r²SCAN+U and HSE06 predicts that TiSc₂MnO₆ (R3) (remark: signs depend on the cell's orientation) has a piezoelectric polarisation per unit strain, e11 of -0.30 C/m2, a piezoelectric polarisation per unit strain, e14 of 0.20 C/m2, a piezoelectric polarisation per unit strain, e15 of -0.59 C/m2, a piezoelectric polarisation per unit strain, e22 of -0.14 C/m2, a piezoelectric polarisation per unit strain, e31 of -0.79 C/m2 and a piezoelectric polarisation per unit strain, e33 of -1.22 C/m2.
r²SCAN+U and HSE06 gives VTiO₃ (R3c) (remark: signs depend on the cell's orientation) a piezoelectric polarisation per unit strain, e15 of -2.31 C/m2, a piezoelectric polarisation per unit strain, e22 of -0.60 C/m2, a piezoelectric polarisation per unit strain, e31 of -1.57 C/m2 and a piezoelectric polarisation per unit strain, e33 of -2.11 C/m2.
DFT-r2SCAN predicts that BeZnS₂ (Pmn2₁) (remark: signs depend on the cell's orientation) has a piezoelectric polarisation per unit strain, e15 of 0.07 C/m2, a piezoelectric polarisation per unit strain, e24 of 0.02 C/m2, a piezoelectric polarisation per unit strain, e31 of 0.02 C/m2, a piezoelectric polarisation per unit strain, e32 of -0.04 C/m2 and a piezoelectric polarisation per unit strain, e33 of -0.02 C/m2.
r²SCAN+U and HSE06 predicts that TiIn₂MnO₆ (R3) (remark: signs depend on the cell's orientation) has a piezoelectric polarisation per unit strain, e11 of -0.51 C/m2, a piezoelectric polarisation per unit strain, e14 of 0.39 C/m2, a piezoelectric polarisation per unit strain, e15 of -0.70 C/m2, a piezoelectric polarisation per unit strain, e22 of -0.22 C/m2, a piezoelectric polarisation per unit strain, e31 of -0.75 C/m2 and a piezoelectric polarisation per unit strain, e33 of -1.52 C/m2.
r²SCAN+U and HSE06 predicts that MnV(P2O7)2 (P1) (remark: signs depend on the cell's orientation) has a piezoelectric polarisation per unit strain, e11 of 0.07 C/m2, a piezoelectric polarisation per unit strain, e12 of 0.34 C/m2, a piezoelectric polarisation per unit strain, e13 of 0.10 C/m2, a piezoelectric polarisation per unit strain, e14 of -0.02 C/m2, a piezoelectric polarisation per unit strain, e15 of 0.16 C/m2 and a piezoelectric polarisation per unit strain, e16 of 0.18 C/m2.
r²SCAN and HSE06 predicts that GdNiSb (F-43m) (remark: signs depend on the cell's orientation) has a piezoelectric polarisation per unit strain, e14 of 0.37 C/m2.
DFT-r2SCAN gives CsLaP4O12 (P21) (remark: signs depend on the cell's orientation) a piezoelectric polarisation per unit strain, e14 of -0.05 C/m2, a piezoelectric polarisation per unit strain, e16 of -0.08 C/m2, a piezoelectric polarisation per unit strain, e21 of -0.06 C/m2, a piezoelectric polarisation per unit strain, e22 of -0.02 C/m2, a piezoelectric polarisation per unit strain, e23 of 0.03 C/m2 and a piezoelectric polarisation per unit strain, e25 of 0.01 C/m2.
DFT-r2SCAN predicts that TiCaTeO₆ (P312) (remark: signs depend on the cell's orientation) has a piezoelectric polarisation per unit strain, e14 of 0.12 C/m2 and a piezoelectric polarisation per unit strain, e22 of 0.10 C/m2.